Calculated properties

Compound & Symmetry & Case & Method & Remark & Result \\
\hline
4H-carborundum & - & complex formed by substitutional magnesium on the silicon site and substitutional aluminum on the silicon site, 4H polytype, charge 0, spin 3/2, on the hexagonal site of Si and the quasi-cubic site of Si, about Cs symmetry, nucleus: Si with 4 C at 1.86 to 1.89 Å, 3.69 Å from the atom with the most spin, mean of 2 alike & PBEsol on HSE06 geometries & the isotropic part lacks core polarization & isotropic HFCC of ²⁹Si 5.47 MHz; b(²⁹Si) (A∥ = a + 2b) -0.44 MHz \\
adsorbate-free monoclinic HfO$_2$($\bar{1}$11) & - & one impact of a neutral 25 eV C atom, incidence ⊥ surface, O 0.80 Å off the incident axis at depth 1.2 Å, Hf 1.59 Å off it at depth 1.2 Å, slab T = 0 K, depth from the top host atom (+ below, − above) & r²SCAN molecular dynamics & one trajectory, not a mean & depth of the projectile at t = 0.4 fs -2.66 Å; depth of the projectile at t = 3.6 fs -2.03 Å; depth of the projectile at t = 6.7 fs -1.40 Å; depth of the projectile at t = 9.8 fs -0.77 Å; depth of the projectile at t = 12.9 fs -0.14 Å; depth of the projectile at t = 16 fs 0.47 Å \\
HfZrO$_4$ (hafnium zirconate) & P$\bar{1}$ & substitutional palladium on the hafnium site, chemically ordered alloy & DD-RSH-CAM & a further charge may be stable & maximum stable charge state, q$_{max}$ 0.00 e; lowest charge state that is stable -4 e \\
gaseous In(MeCp) & - & name: (methylcyclopentadienyl)indium & G0W0@ωB97X-D3(BJ)//ωB97X-D3(BJ) & not checked against measurements & binding energy of the occupied level numbered 8 from the HOMO, degenerate sets counted once 14.5 eV; binding energy of the occupied level numbered 9 from the HOMO, degenerate sets counted once 14.5 eV; binding energy of the occupied level numbered 10 from the HOMO, degenerate sets counted once 16.4 eV; binding energy of the occupied level numbered 11 from the HOMO, degenerate sets counted once 17.3 eV; binding energy of the occupied level numbered 12 from the HOMO, degenerate sets counted once 17.8 eV; binding energy of the occupied level numbered 13 from the HOMO, degenerate sets counted once 21.0 eV \\
hafnon (hafnium(IV) silicate) & - & substitutional titanium on the hafnium site, net spin moment: 1 μB for charge +1, 0 μB for charge 0 & DD-r²SCAN & the carrier changes its orbital on the way; from an extrapolated curve; such barriers missed their lab check, and real ones can be far lower & classical hole-capture energy barrier from the crossing of the configuration-coordinate curves, initial charge 0 0.09 eV; hole capture barrier from Marcus theory (initial charge state 0) 0.09 eV \\
clean (110) surface of molybdenum & - & band of the Mo-O stretch of O bonded to C and three Mo (mixed with the skeletal bend at Mo bonded to 10 Mo and O; the lower in wavenumber of 2 such; one mode per cell) at the reacting site before the step OMe* → O* + CH3* (earlier: OMe is adsorbed alone), 1.1 nm² surface cell & rev-vdW-DF2 & - & average length of the bonds undergoing the stretching vibration 2.216 Å \\
TiSi$_2$(111) surface reaction TiF$_4$* → TiF$_3$* + F* (C54 structure, Si-terminated slab, 10.3 at./nm² of preadsorbed Cl) & - & supercell area of 1.36 nm² & harmonic transition-state theory on rev-vdW-DF2 & this method missed its lab check on clean surfaces' barriers; the surface itself rearranges; the layer rearranges into a lower form than its reference; counts from the reactant's rearranged layer; the top may be too high, as its layer is in a higher form than the reactant's; may include a further rebuilding of the surface; a lower path, on which other bonds change too, may exist; only an estimate, as no saddle converged; may be too fast, as any rise to the separated fragments isn't counted & log10 of the forward rate constant in s⁻¹ at 200 °C -15.2; log10 of the forward rate constant in s⁻¹ at 300 °C -10.6; log10 of the forward rate constant in s⁻¹ at 400 °C -7.3 \\
β-trisilicon tetranitride & - & complex formed by a nitrogen vacancy and substitutional titanium on the silicon site, N site in a shell of 3 Si, mean radius 1.73 Å, charge states -1 and -2 with net moments of 0 μB and 1 μB respectively, the -2 state being metastable & DD-r²SCAN & - & (−2/−1) double acceptor level above the valence band 4.62 eV; (−2/−1) double acceptor level below the conduction band 2.33 eV \\
reaction CO* → C* + O* on Al-terminated D023-ZrAl3(110) & - & - & rev-vdW-DF2 & this method missed its lab check; no saddle was found on the path & ΔE$_{max}$ of the proposed path vs. adsorbed reactant 0.36 eV; energy of the highest point on the proposed path relative to the gas-phase reactant -0.73 eV \\
N on O's site near the interface of amorphous SiO2 on amorphous InGaZnO4 & - & 0.8 Å into the amorphous InGaZnO4 from interface 1, at a site bonded to 1 Ga + 1 In + 1 Si & DFT-r2SCAN & one site in one model; the glass itself may hold the carrier; includes a wider rearrangement of the stack; not converged with the cell's size; an unsure charge correction; the same calculation in HSE06 missed its lab check & (+5/-1) charge transition level above the a-InGaZnO$_4$ VBM 1.31 eV \\
MgZn7Se8 & F-43m & Ru on Mg's site, an ordered alloy & DD-RSH-CAM & - & emission linewidth at room temperature for hole capture by the -1 charge state 0.24 eV \\
gas-phase silylation Ni(Me-amd)2 + Si2H6 → Ni(Me-amd)(SiH3) + SiH3N(C(CH3)(NCH3))(CH3) & - & Me-amd: N,N'-dimethylacetamidinate & ωB97M-V//ωB97X-D3(BJ) & - & Eckart tunneling coefficient at the highest-lying TS of the triplet channel at 100 °C 1; Eckart tunneling coefficient at the highest-lying TS of the triplet channel at 200 °C 1; Eckart tunneling coefficient at the highest-lying TS of the triplet channel at 300 °C 1; Eckart tunneling coefficient at the highest-lying TS of the triplet channel at 400 °C 1 \\